DFT results

Formula  Symmetry  Case  Theory  Remark  Result
short-circuited TaN(111)/Hf0.5Zr0.5O2(001)/TaN(111) capacitor with a polar Pca2_1 film and Ta-terminated electrodes  -  8 cation planes thick, ordered alloy, rock-salt TaN strained to fit the film, abrupt single-domain model, polarization counted from cubic fluorite, with 1/2 H added for each outermost cation at its top interface, polarized toward the top interface  r2SCAN+rVV10  not checked against measurements  mean out-of-plane polar cation-anion offset in the bulk 0.29 Å
beta-silicon nitride  P63/m  Nb_Si, charge 0, spin 1/2, about Cs symmetry, nucleus: Si with 4 N at 1.73 to 1.75 Å, 4.58 Å from the atom with the most spin  PBEsol on HSE06 geometries  -  net spin on the atom (in its Voronoi cell) 0.005 electrons